Simulation summary

Within DFT-LDA, rhombohedral Sc2In2Al3N7 (R3m) is found to have a hole mass (harmonic mean over directions) of 0.628 m_e.
Within optB88-vdW, K2TaNbO6 (P4mm) (-0.75% uniaxial strain along [100]) is found to have a hole mass (harmonic mean over directions) of 1.481 m_e.
rhombohedral BaFe2ZrO6 (R3) was studied in DFT (PBEsol) (remark: doubtful), where its hole mass (harmonic mean over directions) equals 2.544 m_e.
Within r2SCAN+D4, monoclinic Cd3Zn2S3Se2 (Cm) is found to have a hole mass (harmonic mean over directions) of 0.345 m_e.